CsCu2Cl3 in Cmcm was studied in HSEsol, where its net magnetic moment equals 0.0 μB per atom. BiAlBr₆ in P1̄, No. 2 was studied in GGA-PBE, where its density equals 3.69 g/cm³, its energy above competing phases equals 10 meV/atom and its cohesive energy equals 2.71 eV/atom. NiSeO3·H2O in Ama2 was studied in r2SCAN+U, where its volume equals 11 Å³ per atom. Within r2SCAN+U, PbAc2MnO6 in Fm-3m is found to have a largest atomic moment of 3.82 μB, a magnetisation of 0.00 T, a size of the spin polarisation at Fermi level of 0.0 % and a lead of parallel spins over the best other order of -140 meV per magnetic atom. Pb3WO6 in R-3 was studied in r²SCAN, where its density equals 9.01 g/cm³, its energy above competing phases equals 69 meV/atom and its cohesive energy equals 5.03 eV/atom. La₄N₂S₃ in Pnnm, No. 58 was studied in r²SCAN, where its theoretical band gap equals 1.4 eV. N₃S₄Br in P2₁/m, No. 11 was studied in HSE, where its theoretical band gap equals 2.0 eV. Li₃Ti₄O₉ in Pm, No. 6 (spin-paired calculation) was studied in r²SCAN, where its density equals 3.56 g/cm³, its cohesive energy equals 6.04 eV/atom and its states at Fermi level equals 0.264 per eV per atom.